Computed values

TiMo2NiGe8 in Pm (-1% biaxial strain in the (010) plane) was studied in SevenNet-l3i5 (machine-learned potential), where its energy relative to the unstrained cell equals 1.144 meV/atom and its mean in-plane stress, positive in tension equals -1.091 GPa.
AlPt in P213 (on the lattice of MgPt) was studied in DFT (PBEsol), where its density of states within about 0.2 eV of the Fermi level equals 0.211 states/eV per atom.